Boron diffusing interstitially in tetragonal Nb4N3 in #139 (on the way B takes a site of N and pushes that atom out, at the highest saddle for diffusion in three dimensions, B next to 6 Nb, host N displaced off the lattice sites) was studied in r2SCAN, where its closest B-Nb contact equals 2.00 Å, its separation between B and the nearest non-vacant Nb site of the ideal lattice equals 1.45 Å, its distance from B to the nearest N vacancy equals 1.6 Å and its B hop length equals 3.11 Å.